r2SCAN predicts that an O atom (bonded to 2 Ga and 2 Zn; 3.98 Å from the defect) at an O vacancy with one H 2.8 Å away (charge -1; as H on metal; the missing O was bonded to 2 Ga and 1 Zn; the metals nearest to the vacant site are Ga at 1.5 Å, Zn at 1.9 Å, Ga at 2.1 Å, Zn at 3.3 Å and Ga at 3.4 Å) in a-GaZnO (Ga:Zn = 1:1) (remark: not checked against measurements; a learned potential made the glass; metals trap two of the electrons; without the cell's charged background, about 0.2 eV higher per unit of positive charge; with the core hole its sign may differ) has an initial-state O 1s binding-energy shift (relative to its element's mean in the defect-free film) of -0.44 eV and an initial-state O 1s binding-energy shift (relative to the same atom without the defect) of -0.01 eV.
r2SCAN predicts that an O atom (bonded to 1 In, 1 Ga and 2 Zn; 3.05 Å from the defect) at an O vacancy (charge +2; the missing O was bonded to 1 In, 2 Ga and 1 Zn; nearest metals In at 2.0 Å, Ga at 2.3 Å, Zn at 2.4 Å, Ga at 2.4 Å and In at 2.7 Å) in non-crystalline In–Ga–Zn oxide with [In]:[Ga]:[Zn] = 1:3:2 (remark: such values missed their lab check; a learned potential made the glass; includes a lasting rearrangement of the glass) has a quadrupole coupling C_Q of ¹⁷O of 3.05 MHz and a field-gradient asymmetry η of 0.41.
LDA predicts that Sc-W co-doped m-Hf0.5Zr0.5O2 (P21/c), 6.25 cat% Sc and 3.12 cat% W (fully relaxed Zr15Hf14Sc2WO64 supercell, one special quasi-random structure) (remark: not checked against measurements) has an energy relative to the polar Pca21 phase of -43.1 meV per formula unit.
r2SCAN molecular dynamics gives the recoil ejection of Cu from the surface of Cu(100), with half a layer of Cl in fourfold hollows (c(2×2)) (surface-normal outward recoil, Er = 6.634 eV, Cu with 8 Cu-Cu / 2 Cu-Cl bonds to the surface, 1.66 Å below the topmost atom, lateral cell 1.01 nm², 0 K, one trajectory) a gain in potential energy (at 13.2 fs) of 0.66 eV, a gain in potential energy (at 24.2 fs) of 1.43 eV, a gain in potential energy (at 38.9 fs) of 1.20 eV, a gain in potential energy (at 51.82 fs) of 1.61 eV, a gain in potential energy (at 68.02 fs) of 2.65 eV and a gain in potential energy (at 85.64 fs) of 3.27 eV.
HSE06 predicts that Os_Sn in rutile tin dioxide (space group P42/mnm) (charge +1, spin 3/2, about D2h symmetry, nucleus: Sn with 6 O at 2.05 to 2.13 Å, 3.74 Å from the atom with the most spin, mean of 4 alike) (remark: the isotropic part lacks core polarization) has an isotropic ¹¹⁹Sn hyperfine coupling a of -20.6 MHz and an axial ¹¹⁹Sn hyperfine coupling b (A∥ = a + 2b) of -1.54 MHz.
rev-vdW-DF2 predicts that AlCl3/Al-terminated RuAl(100) with an F precoverage of 13.0 nm⁻² (periodic surface cell of 1.07 square nanometres) (remark: this method missed its lab check on clean surfaces; the surface itself rearranges; the layer rearranges into a higher form than its reference, and a lower one may exist) has an adsorption energy (negative if bound) of -1.48 eV.
r2SCAN+rVV10 predicts that the reaction Si-C + H2S → Si-SH + H-C of one molecule with one Si-C bond in organosilicate glass (SiCOH) with CH2 as a quarter of its bridges (modelled as Si32C16O48H32) (at one 1.85 Å bond picked for a low transition state, with the attacked Si bonded to 2 O and 2 C, and the leaving C to 2 H and 2 Si at angles of 106°, 111° and 114° to the bond) (remark: this method missed its lab check on reaction energies; the glass is a bond-switching model) has a reaction energy (from the free gas and the empty glass, negative if favourable) of 0.33 eV.
r2SCAN+rVV10 predicts that the etch step PF3(g) → F (on 1 Si) + PF2 (on 1 N and 1 Si) (PF3 breaking its P-F bond) on bare β-Si3N4(0001) (1.50 nm² cell) (remark: not checked against measurements; a barrierless path may exist; the path starts from an adduct; the saddle covers only a later part of the step; the surface is metastable, as it has a lower form) has an activation barrier (from the adsorbed state) of 0.08 eV and a transition-state energy (relative to the separated reactants) of -1.66 eV.
r2SCAN gives the fluorine-oxygen complex with each atom occupying its own nickel vacancy in an off-centre position in nickel monoaluminide (NiAl) (space group Pm-3m) (CsCl type structure, 108-site supercell, 4.70 Å apart, on lattice sites 2.86 Å apart, sharing no host neighbours, F beside 2 Al, O beside 4 Al and 1 Ni) a shortest O-Al distance of 1.97 Å and a displacement of O off the lattice site of 1.20 Å.
r2SCAN+rVV10 gives pyridine adsorbed on bare WC(0001), ending in W (molecular adsorbate, areal density 1.14 nm⁻²) a net Bader charge on the adsorbate of -1.19 e and a work function change on adsorption of -1.08 eV.
r2SCAN ΔSCF gives an As_N-Be_i pair in gallium nitride (GaN) (charge +2, atom: Be with 3 N at 1.71 Å and 6 Ga at 2.27 to 2.59 Å, part of the defect) (remark: such values missed their lab check, which had only other elements) a core-level Be 1s binding-energy shift (relative to Be on Ga's site at charge -1) of 2.97 eV.
r2SCAN+rVV10//rev-vdW-DF2 gives AlH3(N(CH3)3) adsorbed on Al/Co-terminated CoAl(110) precovered with 6.6 Cl per nm² (periodic surface cell of 0.91 square nanometres) (remark: the same calculation in rev-vdW-DF2 missed its lab check on clean surfaces; the layer rearranges into a higher form than its reference, and a lower one may exist; it may split as it lands; the slab's lower magnetic state isn't used) a change in adsorption energy from the clean surface (positive if weaker) of 0.84 eV.